Calculated properties

| crystal | symmetry | theory | magnetization M [Bohr magnetons per atom] | experiment |
|---|---|---|---|---|
| K2Al2Sb2O7 | P-3m1 | r2SCAN0 | 0.0 | - |
| TlTeS | P1 | HSEsol | 0.0 | - |
| Ba5SnI5 | C2/m | DFT (r2SCAN) | 0.0 | - |
| CaPd2Ga | P63/mmc | DFT (r2SCAN) | 0.0 | - |
| Y3ZrPd12 | P4/mmm | DFT (r2SCAN) | 0.0 | - |
| MnNi4 | Cmmm | DFT (r2SCAN) | 1.3 | Ni0.8Mn0.2 (alloy): saturation moment per atom 0.43 μB (96 K, at elevated temperature, not extrapolated to 0 K, magnetization) |
| InNbO4 | C2/m | DFT (r2SCAN) | 0.0 | - |
| SrCaTi2O6 | Cmcm | r2SCAN+rVV10 | 0.0 | - |